gas-phase reaction V(OMe)4 + NH3 → V(NH2)(OMe)3 + MeOH by transition-state theory on PBE0-D3(BJ) (remark: not checked against measurements; the barrier from the reactants' complex may be much higher) → log10 of the rate per molecule in s⁻¹ at a co-reactant partial pressure of 100 Pa and 200 °C -3.7, log10 of the rate per molecule in s⁻¹ at a co-reactant partial pressure of 100 Pa and 300 °C -2.6, log10 of the rate per molecule in s⁻¹ at a co-reactant partial pressure of 100 Pa and 400 °C -1.8
gas-phase reaction SiMe2(OMe)2 + H2O → SiMe(OH)(OMe)2 + CH4 by transition-state theory on r2SCAN-D4//PBE0-D3(BJ) (remark: not checked against measurements; the barrier from the reactants' complex may be much higher) → log10 of the rate per molecule in s⁻¹ at a co-reactant partial pressure of 100 Pa and 200 °C -15.8, log10 of the rate per molecule in s⁻¹ at a co-reactant partial pressure of 100 Pa and 300 °C -12.8, log10 of the rate per molecule in s⁻¹ at a co-reactant partial pressure of 100 Pa and 400 °C -10.6
gas-phase reaction Ru(EtCp)(dmpd) + H2O → Ru(EtCp)(OH) + Hdmpd, dmpd: 2,4-dimethylpentadienyl by transition-state theory on ωB97M(2)//PBE0-D3(BJ) (remark: not checked against measurements; the saddle lies below the separated products; the barrier from the reactants' complex may be much higher) → log10 of the rate per molecule in s⁻¹ at a co-reactant partial pressure of 100 Pa and 200 °C -12.7, log10 of the rate per molecule in s⁻¹ at a co-reactant partial pressure of 100 Pa and 300 °C -8.7, log10 of the rate per molecule in s⁻¹ at a co-reactant partial pressure of 100 Pa and 400 °C -5.9
the gas-phase reaction SiH2(NMe2)2 + H2O → SiH(NMe2)2(OH) + H2 by transition-state theory on ωB97M(2)//PBE0-D3(BJ) (remark: not checked against measurements; the barrier from the reactants' complex may be much higher) → log10 of the rate per molecule in s⁻¹ at a co-reactant partial pressure of 100 Pa and 200 °C -11.9, log10 of the rate per molecule in s⁻¹ at a co-reactant partial pressure of 100 Pa and 300 °C -9.5, log10 of the rate per molecule in s⁻¹ at a co-reactant partial pressure of 100 Pa and 400 °C -7.8